DFT results

compound, space group, method, volume [Å³/atom]
CsMg2Cl5, #5, HSE06, 34.6